First-principles data

Hf5Si3 on AlGaN2(0001) by r²SCAN with HSE06 band edges (remark: this method failed its lab check) -> Schottky barrier Φ_n 0.73 eV, Schottky barrier Φ_p 3.46 eV
3C-SiC(001) contacted by Hf2Si by r²SCAN with HSE06 band edges (remark: this method failed its lab check) -> Schottky barrier Φ_n 0.59 eV, Schottky barrier Φ_p 1.63 eV
interface between CuAu(101) and Sr-terminated SrZrO3(010) by r²SCAN+rVV10 with HSE06 band edges -> Schottky barrier Φ_n 3.07 eV
4H-SiC(000-1) contacted by Ta2AlC by r²SCAN with HSE06 band edges (remark: this method failed its lab check) -> Schottky barrier Φ_n 0.16 eV, Schottky barrier Φ_p 2.98 eV
Si(111) contacted by CoSi2, with Au segregated at the interface by r²SCAN with HSE06 band edges (remark: this method failed its lab check) -> Schottky barrier Φ_n 0.79 eV, Schottky barrier Φ_p 0.33 eV
cubic LaH2(110)/SiO2(100) [P4_12_12] Schottky contact by r²SCAN+rVV10 with HSE06 band edges (remark: this method failed a lab check: a barrier's change between two metals on one substrate) -> Schottky barrier Φ_n 1.83 eV, Schottky barrier Φ_p 5.73 eV
CdTe(001) contacted by Cr by r²SCAN with HSE06 band edges (remark: this method failed a lab check: a barrier's change between two contacts on one III–V crystal; this method failed a lab check: a barrier's change between two nitrides or other such compounds on Si or Ge) -> Schottky barrier Φ_n 0.21 eV, Schottky barrier Φ_p 1.04 eV; vs experiment: Cr on CdTe: Schottky barrier for holes = 0.99 eV (single crystal, p-type, stoichiometric surface, cleaved or hydrogen heat treated)
4H-SiC(000-1) contacted by Zr2Rh by r²SCAN with HSE06 band edges (remark: this method failed its lab check) -> Schottky barrier Φ_n 1.73 eV, Schottky barrier Φ_p 1.41 eV
Pm-3m HoMg(100) on P-4m2 AlGaAs2(001) [zincblende (100)] by r²SCAN+rVV10 with HSE06 band edges (remark: this method failed a lab check: a barrier's change between two metals on one substrate; 4f levels left out) -> Schottky barrier Φ_n 0.76 eV, Schottky barrier Φ_p 0.99 eV
O-terminated diamond(111) contacted by VGe2 by r²SCAN with HSE06 band edges (remark: this method failed its lab check) -> Schottky barrier Φ_n 3.89 eV, Schottky barrier Φ_p 1.40 eV
amorphous B0.6Si0.4O1.7 on monolayer MoS2 by r²SCAN with hybrid band edges (remark: a learned potential made the glass; this method failed its lab check) -> conduction band discontinuity (B0.6Si0.4O1.7 minus MoS2) 3.873 eV, valence band discontinuity (barrier for holes from MoS2 into B0.6Si0.4O1.7) 4.527 eV
face-centered cubic Pt(100)/tetragonal Cu2S(101) Schottky contact by r²SCAN+rVV10 with HSE06 band edges (remark: this method failed a lab check: a barrier's change between two metals on one substrate) -> Schottky barrier Φ_n 0.70 eV, Schottky barrier Φ_p 0.62 eV
Er3Si5(0001)/Si(111) contact with Sb dopant atoms on interfacial Si sites, impurity sheet density 1.3×10¹⁴ cm⁻² by HSE06 hybrid DFT (remark: a lone dopant may differ; an idealized interface; the same calculation in r2SCAN failed its lab check) -> electron SBH 0.11 eV, Schottky barrier height for holes 1.04 eV
monolayer PtSe2 on Hf(10-10) by r²SCAN+rVV10 with HSE06 band edges (remark: the sheet didn't stay whole; this method failed a lab check: a barrier's change between two contacts, against spectra) -> Schottky barrier Φ_n 1.679 eV, Schottky barrier Φ_p 0.062 eV
interface between Cu3Au(111) and ZnTiO3(10−14) by r²SCAN+rVV10 with HSE06 band edges -> Schottky barrier Φ_n 1.48 eV
CoSi2(001)/Si(001) interface with 1/2 ML of Co and Al substituted for Si, impurity sheet density 1.69×10¹⁴ cm⁻² by HSE06 hybrid DFT (remark: an idealized interface; the same calculation in r2SCAN failed its lab check) -> electron SBH 0.84 eV, Schottky barrier height for holes 0.32 eV
TiIr3 on diamond(001) by r²SCAN with HSE06 band edges (remark: this method failed its lab check) -> Schottky barrier Φ_n 4.47 eV, Schottky barrier Φ_p 0.82 eV
H-terminated diamond(110) contacted by YAu by r²SCAN with HSE06 band edges (remark: this method failed its lab check) -> Schottky barrier Φ_n 4.47 eV, Schottky barrier Φ_p 0.83 eV
monolayer WS2 on Au(111) by r²SCAN+rVV10 with HSE06 band edges (remark: this method failed a lab check: a barrier's change between two contacts, against spectra) -> Schottky barrier Φ_n 0.798 eV, Schottky barrier Φ_p 1.268 eV
cubic Ir(100)/orthorhombic Sb2Se3(100) Schottky contact by r²SCAN+rVV10 with HSE06 band edges (remark: this method failed a lab check: a barrier's change between two metals on one substrate) -> Schottky barrier Φ_n 1.06 eV, Schottky barrier Φ_p 0.28 eV
orthorhombic Ru2Si(001)/anosovite-type Ta3N5(001) Schottky contact by r²SCAN+rVV10 with HSE06 band edges (remark: this method failed a lab check: a barrier's change between two metals on one substrate) -> Schottky barrier Φ_n 0.32 eV, Schottky barrier Φ_p 1.91 eV
Sc3RuC4 on BeTe(110) by r²SCAN with HSE06 band edges (remark: this method failed its lab check) -> Schottky barrier Φ_n 1.43 eV, Schottky barrier Φ_p 0.98 eV
interface between Au(111) and BaO(110) by r²SCAN+rVV10 with HSE06 band edges -> Schottky barrier Φ_n 1.72 eV
Na(110) on Zr-ended CaZrO3(010) (orthorhombic perovskite structure) by r²SCAN+rVV10 with HSE06 band edges -> Schottky barrier Φ_n 0.68 eV